Computed values

orthorhombic Ba4SiGeO8 (#31) / DFT-HSE06 / a-axis lattice constant 5.881 Å / b-axis lattice constant 7.535 Å / c lattice constant 10.44 Å / mass density 5.587 g cm⁻³ / average nearest-neighbor distance 1.958 Å / shortest Ge–X distance (X in the first shell) 1.739 Å
rhombohedral Cd3Mg2S3Te2 (#160), +0.8% uniaxial strain along [11-20] / DFT-r2SCAN (remark: without LO-TO splitting) / highest optical phonon frequency at Γ 367 cm-1
hexagonal-diamond Ge (P63/mmc), +2.4% biaxial strain in the (11-20) plane, other dimensions held / optB88-vdW / strain-induced change in total energy 11.64 meV per atom / mean in-plane normal stress in the tension-positive convention 3.065 GPa
tetragonal Hf3Se2 (#139) / r2SCAN+rVV10 / a-axis lattice constant 3.538 Å / c lattice constant 16.86 Å / mass density 10.91 g cm⁻³ / average nearest-neighbor distance 2.740 Å